DFT results

Calculations on Mn₂VS₃ (space group P6₃/mcm) with r2SCAN+rVV10 yield an average volume per atom of 16 A^3/atom.